Computed values

| Formula | Space group | Case | Method | Remark | Result | measured |
|---|---|---|---|---|---|---|
| Ga3Al3P5As | No. 1 | - | DFT-PBE | - | computed width of the largest electronic gap close to EF 1.550 eV; computed HOMO-LUMO gap 1.550 eV | - |
| CaMgHf2P4 | No. 123 | neutral calcium antisite on the magnesium site (CaMg), simulation box of 64 atoms | DFT-PBE | doubtful | density of electronic states g(E) within roughly 0.4 eV on either side of the Fermi level 0.273 states/eV per atom | - |
| PbSe | - | free-standing 2D crystal | DFT-PBE | - | ionization potential (IP) 4.51 eV | - |
| paraguanajuatite (Bi2Se3) | - | - | DFT (LDA) | - | formation enthalpy -0.37 eV per atom | formation enthalpy -140.2 kJ/mol |
| MgZr2O5 | No. 63 | - | DFT-PBEsol | - | formation enthalpy -3.31 eV per atom | - |
| TiSnO4 | I-4m2 | Sb substituting for Sn, 1 in 5 | DFT-PBE | doubtful | net spin magnetic moment per cell 0.348 μB; maximum site-projected spin moment 0.067 μB | - |
| GeSi3O8 | No. 47 | neutral vacancy on the silicon sublattice (VSi) (site 2 of 3), simulation box of 36 atoms | DFT-PBEsol | - | average outward breathing displacement of the defect's nearest neighbours 0.112 Å; max. displacement of host atoms 0.129 Å | - |
| Ta3Nb2C5 (010) | No. 71 | 8.9 Å thick | DFT-PBEsol | - | surface energy 1.75 J m⁻² | - |
| CoAl | No. 166 | - | DFT-PBEsol | - | a-axis lattice constant 2.678 Å; unit-cell edge length c 11.54 Å | - |
| In3AlP3Sb | Aem2 | - | DFT (LDA) | doubtful: it includes the strain energy of another functional's geometry | formation enthalpy -0.23 eV per atom | - |
| Fe | Fm-3m | (111) surface, 5.9 Å film | DFT-PBEsol | - | mean nearest-neighbor separation 2.391 Å; film thickness (nucleus to nucleus) 3.893 Å; shortest interatomic distance 2.391 Å | - |
| wurtzite GaSb (11-20) | No. 186 | 8.8 Å thick | SevenNet-0 (machine-learned potential) | - | surface energy 0.32 J m⁻² | - |
| TaNO | C2/m | (001) surface, 19.2 Å film | DFT-PBE | - | ionization potential (IP) 5.92 eV | - |
| chalcopyrite CuTlSe2 (110) | - | 4.1 Å thick | WC | - | surface energy 0.33 J m⁻² | - |
| Ti4N4SO | No. 8 | silicon at the nitrogen position (SiN) (site 1 of 2), substitution level 1/12 | DFT-PBE | - | doped-site bond distance d_avg, averaged over the 3 nearest neighbours 2.235 Å; change in average atomic volume -9.039 % | - |
| YCl | No. 166 | free-standing 2D crystal, layer count 3 | rev-vdW-DF2 | - | workfunction 4.97 eV | - |
| CrOCl | - | free-standing 2D crystal | HSEsol | - | magnetic moment per atom 1.00 μB per atom | - |
| scrutinyite (PbO2) | - | (100)-oriented surface, 5.1 Å thick | DFT-PBEsol | - | computed minimum direct band gap 0.546 eV | - |
| SiC2 | P-3m1 | - | PET-OMat-S (machine-learned potential) | - | mean atomic volume 9.2 Å³ per atom | - |
| Ga2AlAsSb2 (11-20) | No. 156 | 8.5 Å thick | DFT-HSE06 | - | EA 3.78 eV | - |
| Ga3AlN2P2 | Cm | O substituting for N (next to 4 Ga), 1 in 8 | DFT-r2SCAN | - | substitutional energy -1.29 eV | - |
| chlorargyrite (AgCl) | - | (001)-oriented surface, 14.0 Å thick | MACE-MPA-0 (machine-learned potential) | - | surface energy 0.15 J m⁻² | - |
| HgCd2S2Se (11-20) | No. 156 | 6.3 Å thick | DFT-PBEsol | - | EA 4.30 eV | - |
| SnSiO4 (010) | No. 65 | 12.9 Å thick | HSE06@PBE | - | computed VBM–CBM gap 3.25 eV | - |